Simulation summary

When SnWO<sub>4</sub> (tin tungsten oxide) (Pnma, no. 62) is calculated with r2SCAN+rVV10, the magnetization M is 0.0 μB/atom.
We ran r2SCAN on AcSnGe (actinium tin germanide) (Cmcm, no. 63) and found that its magnetization M is 0.0 μB/atom.
We ran r2SCAN+rVV10 on LuAlWO<sub>6</sub> (lutetium aluminum tungsten oxide) (P312, no. 149) and found that its magnetization M is 0.0 μB/atom.
We ran r2SCAN+rVV10 on tetragonal BaTiO<sub>3</sub> and found that its magnetization M is 0.0 μB/atom.